Calculated properties

According to r2SCAN+rVV10, the (210) surface plane of Ba6ZrS8 (Fm-3m) (top layer S, then Ba4S2 and, on the other side, top layer S, then Ba2ZrS2) has a mean specific surface energy of 0.62 J/m², a filled surface-state level above E_v of 0.51 eV and a directionally averaged mean tensile surface stress f of 0.3 N/m.
At the r²SCAN level, the (001) surface plane of Fe14GaGe (Cmmm) (top layer Fe2GaGe, then 4 Fe and, on the other side, top layer 4 Fe, then 4 Fe and 4 Fe) shows a mean specific surface energy of 1.96 J/m² and a directionally averaged mean tensile surface stress f of 2.0 N/m.
At the r2SCAN+rVV10 level, the (001) surface plane of AuGa5Te8 (C2) (top layer half a plane of GaTe2, then Te and 2 Ga and, on the other side, top layer half a plane of GaTe2, then Te and AuGa) shows a mean specific surface energy of 0.54 J/m² and a directionally averaged mean tensile surface stress f of 0.4 N/m.
According to r²SCAN, the (0001) surface plane of YIr3Ga2 (P6/mmm) (top layer YGa2, then 3 Ir and, on the other side, top layer 3 Ir, then YGa2) has a mean specific surface energy of 2.09 J/m² and a directionally averaged mean tensile surface stress f of 2.9 N/m.
According to r²SCAN, the (001) surface plane of BaAg3Al2 (Cmcm) (top layer BaAg3, then 2 Al and, on the other side, top layer 2 Al, then BaAg3) has a mean specific surface energy of 0.99 J/m² and a directionally averaged mean tensile surface stress f of 0.5 N/m.
According to r²SCAN, the (100) surface of NbCoRuZn (F-43m) (ending in NbZn over CoRu and, on the other side, ending in CoRu over NbZn) has a mean specific surface energy of 2.76 J/m² and a directionally averaged mean tensile surface stress f of 3.3 N/m.
According to r²SCAN, the (001) surface of Sc3CuS (Cmcm) (ending in half a plane of Sc over S and, on the other side, ending in half a plane of Sc over ScCu) has a mean specific surface energy of 1.41 J/m² and a directionally averaged mean tensile surface stress f of 0.6 N/m.
According to r²SCAN, the (10-1) surface plane of AlV3O9 (C2/c) (top layer O, then O) has a mean specific surface energy of 0.54 J/m², a filled surface-state level above E_v of 0.70 eV and a directionally averaged mean tensile surface stress f of 0.0 N/m.
At the r²SCAN level, the (21-31) surface plane of La2Mn3Cu9P7 (P-6) (top layer P, then Mn2CuP3 and, on the other side, top layer P, then Cu2P, P and LaMnCu3) shows a mean specific surface energy of 0.97 J/m² and a directionally averaged mean tensile surface stress f of 1.4 N/m.
At the r²SCAN level, the (210) surface of Ti3TaC4 (Pm-3m) (ending in Ti2C2 over TiTaC2 and, on the other side, ending in TiTaC2 over Ti2C2) shows a mean specific surface energy of 2.78 J/m² and a directionally averaged mean tensile surface stress f of 0.8 N/m.
At the r2SCAN+rVV10 level, the (0001) surface plane of wurtzite InBi (top layer Bi, then In and, on the other side, top layer In, then Bi) shows a mean specific surface energy of 0.60 J/m² and a directionally averaged mean tensile surface stress f of 0.3 N/m.
According to r²SCAN, the (100) surface of CaLaPdAu (Amm2) (ending in CaPd over LaAu and, on the other side, ending in LaAu over CaPd) has a mean specific surface energy of 0.92 J/m² and a directionally averaged mean tensile surface stress f of 0.8 N/m.
According to r²SCAN, the (110) surface plane of MnPd4 (I4/m) (top layer half a plane of Pd, then Mn and, on the other side, top layer half a plane of Pd, then Pd, Pd and Pd) has a mean specific surface energy of 1.86 J/m² and a directionally averaged mean tensile surface stress f of 1.6 N/m.
At the r²SCAN level, the (110) surface of Ba2Cu3P4 (Ibam) (ending in Ba over P and, on the other side, ending in P over 2 Cu) shows a mean specific surface energy of 0.59 J/m² and a directionally averaged mean tensile surface stress f of 0.6 N/m.
At the r²SCAN level, the (111) surface of D03 Fe3Ga (Fm-3m) (ending in half a plane of Fe over Ga and, on the other side, ending in half a plane of Fe over Fe and Fe) shows a mean specific surface energy of 2.13 J/m² and a directionally averaged mean tensile surface stress f of 1.7 N/m.
At the r2SCAN+rVV10 level, the (-211) surface plane of AgCu3In4Te8 (P1) (top layer 2 Te, then AgCu3In4Te4) shows a mean specific surface energy of 0.48 J/m² and a directionally averaged mean tensile surface stress f of 0.4 N/m.